Computed values

When a S-on-O substitution paired with N at an interstitial site in monoclinic HfO$_2$ (charge -3, on the O site with 3 Hf at 2.04 to 2.14 Å, atom: Hf with 5 O at 2.04 to 2.46 Å, 1 N at 2.06 Å and 1 S at 2.51 Å, 2.1 Å from the defect) is calculated with r²SCAN ΔSCF (remark: such values missed their lab check, which had only other elements; the frozen core may make Hf's shifts 10 to 20% too large), the Hf 4f core-level shift relative to the perfect crystal is -1.24 eV, the initial-state Hf 4f binding-energy shift with respect to the pristine crystal is -0.99 eV and the final-state relaxation contribution to the Hf 4f BE shift from the perfect-lattice value is -0.25 eV.
We ran PBEsol ΔSCF on r²SCAN geometries on a C-on-O substitution in HfZrO$_4$ [Pc] (polar orthorhombic phase, Hf and Zr in alternate (001) planes, charge -2, on the O site with 2 Hf at 2.12 to 2.24 Å and 2 Zr at 2.15 to 2.26 Å, atom: Hf with 6 O at 2.07 to 2.27 Å and 1 C at 2.09 Å, 2.1 Å from the defect) (remark: such values missed their lab check, which had only other elements; the frozen core may make Hf's shifts 10 to 20% too large) and found that its Hf 4f core-level shift relative to the perfect crystal is -1.15 eV.
When a Hf atom (bonded to 5 O at 1.89 to 2.12 Å; 3.5 Å from the defect's centre; 3.4 Å into the amorphous HfO2 from the electrode's outer plane) at La on Hf's site (2.9 Å into the amorphous HfO2 from the electrode's outer plane) in a stack of amorphous HfO$_2$ film with TiN(001) top and bottom electrodes and 5.2 × 10¹⁴ cm⁻² of extra oxygen is calculated with r²SCAN ΔSCF (remark: atoms' shifts narrowly missed their lab check; one small model of the interface; the stack has a lower, rebuilt form; includes a wider rearrangement of the stack; atoms move off their sites; the shift's zero is unsure by a few tenths of an eV; the frozen core made Hf's shifts 21% too large in test molecules), the Hf 4f core-level shift relative to the mean binding energy 3 to 5.5 Å from the metal in defect-free amorphous HfO$_2$ is -0.77 eV.
When a Hf atom (bonded to 7 O at 2.03 to 2.40 Å; 0.6 Å into the amorphous HfO2 from the interface) in a stack of amorphous HfO2 on amorphous Al2O3 is calculated with r²SCAN ΔSCF on HSE06 geometries (remark: atoms' shifts narrowly missed their lab check; one small model of the interface; the frozen core made Hf's shifts 21% too large in test molecules), the Hf 4f BE shift (reference: mean peak position inside the amorphous HfO$_2$ film) is 0.16 eV.
We ran PBEsol ΔSCF on HSE06 geometries on a Hf atom (bonded to 7 O at 2.03 to 2.33 Å; 0.2 Å into the amorphous HfO2 from the interface) in a stack of bilayer of a-HfO$_2$ on top of a-SiO$_2$ (remark: atoms' shifts narrowly missed their lab check; one small model of the interface; the frozen core made Hf's shifts 21% too large in test molecules) and found that its Hf 4f BE shift (reference: mean peak position inside the amorphous HfO$_2$ film) is 0.66 eV, its initial-state (IS) term of the Hf 4f core-level shift (CLS) with the mean line inside the amorphous HfO$_2$ taken as zero is 0.52 eV and its final-state contribution to the Hf 4f core-level shift relative to the mean line inside the amorphous HfO$_2$ is 0.14 eV.
We ran PBEsol ΔSCF on HSE06 geometries on a Hf atom (bonded to 7 O at 1.91 to 2.48 Å; 2.2 Å from the defect's centre; 1.1 Å into the orthorhombic Hf0.5Zr0.5O2 from the interface) at an O vacancy (charge +2; 1.8 Å into the orthorhombic Hf0.5Zr0.5O2 from the interface) in a stack of orthorhombic-phase (100) Hf$_{0.5}$Zr$_{0.5}$O$_2$ on top of a-SiO$_2$ (remark: atoms' shifts narrowly missed their lab check; one small model of the interface; the alloy is an ordered stand-in; the frozen core made Hf's shifts 21% too large in test molecules) and found that its E$_B$(Hf 4f, with defect) − E$_B$(Hf 4f, same atom without defect) is 0.67 eV, its Hf 4f core-level shift in the initial-state approximation, with respect to the same atom in the absence of the defect is 0.69 eV and its final-state (screening) contribution to the Hf 4f binding energy shift relative to the same atom in the defect-free structure is -0.02 eV.
We ran r²SCAN ΔSCF on a Hf atom (bonded to 7 O at 2.09 to 2.27 Å; 2.3 Å from the defect's centre; 2.8 Å into the orthorhombic Hf0.5Zr0.5O2 from the electrode's outer plane that the polarization points away from) at an O vacancy (3.9 Å into the orthorhombic Hf0.5Zr0.5O2 from the electrode's outer plane that the polarization points away from) in a stack of slab of orthorhombic Hf$_{0.5}$Zr$_{0.5}$O$_2$ between the (001) faces of two tungsten electrodes, with a further 6.0 O atoms per square nanometre (remark: atoms' shifts narrowly missed their lab check; one small model of the interface; the stack has a lower, rebuilt form; includes a wider rearrangement of the stack; a final state screened by an electron from the metal, up to 1 eV under the poorly screened one; the shift's zero is unsure by a few tenths of an eV; the frozen core made Hf's shifts 21% too large in test molecules) and found that its core-level Hf 4f binding-energy shift (relative to the mean line 3 to 5.5 Å from the metal in the orthorhombic Hf0.5Zr0.5O2 without the defect) is -0.12 eV.
When a Hf atom (bonded to 5 O at 1.93 to 2.25 Å; 2.4 Å from the defect's centre; 0.5 Å into the amorphous HfO2 from the interface) at an O vacancy with added 2 H (charge +4; 1.2 Å into the amorphous InGaZn4O7 from the interface) in a stack of bilayer of a-HfO$_2$ on top of a-InGaZn$_4$O$_7$ is calculated with r²SCAN ΔSCF on HSE06 geometries (remark: atoms' shifts narrowly missed their lab check; one small model of the interface; includes a wider rearrangement of the stack; the passivant doesn't stay bonded at the defect; the frozen core made Hf's shifts 21% too large in test molecules), the E$_B$(Hf 4f, with defect) − E$_B$(Hf 4f, same atom without defect) is 0.72 eV.
We ran PBEsol ΔSCF on HSE06+D3(BJ) geometries on a Hf atom (bonded to 7 O at 2.09 to 2.32 Å; 5.5 Å into the amorphous HfO2 from the interface) in a stack of HfO$_2$ (amorphous) on WS$_2$ (monolayer) (remark: atoms' shifts narrowly missed their lab check; one small model of the interface; the frozen core made Hf's shifts 21% too large in test molecules) and found that its Hf 4f BE shift (reference: mean peak position inside the amorphous HfO$_2$ film) is 0.31 eV, its initial-state (IS) term of the Hf 4f core-level shift (CLS) with the mean line inside the amorphous HfO$_2$ taken as zero is 0.34 eV and its final-state contribution to the Hf 4f core-level shift relative to the mean line inside the amorphous HfO$_2$ is -0.03 eV.
We ran r²SCAN ΔSCF on HSE06+D3(BJ) geometries on a Hf atom (bonded to 7 O at 1.98 to 2.34 Å; 2.0 Å from the defect's centre; 2.9 Å into the amorphous HfO2 from the interface) at an O dangling bond (backed by two Hf) (charge -1; 1.6 Å into the amorphous HfO2 from the interface) in a stack of HfO$_2$ (amorphous) on WSe$_2$ (monolayer) (remark: atoms' shifts narrowly missed their lab check; one small model of the interface; the frozen core made Hf's shifts 21% too large in test molecules) and found that its E$_B$(Hf 4f, with defect) − E$_B$(Hf 4f, same atom without defect) is -0.60 eV.